Calculated properties

Calculations on Pd₂Zn (space group I4/mmm, #139) with DFT (PBEsol) yield a room-temperature resistivity of 3 uOhm cm.
Calculations on KAuZn2 (space group R-3m) with DFT (PBEsol) yield a room-temperature resistivity of 15 uOhm cm.
Calculations on IrBe₂ (space group I4/mmm, #139) with DFT (PBEsol) yield a room-temperature resistivity of 11 uOhm cm.
Calculations on SrNiP (space group P6₃/mmc, #194) with DFT (PBEsol) yield a room-temperature resistivity of 23 uOhm cm.